First-principles data

CsHBr₂ (I4/mcm) by MACE-MPA-0 (machine-learned potential) → formation enthalpy -1.2 eV atom⁻¹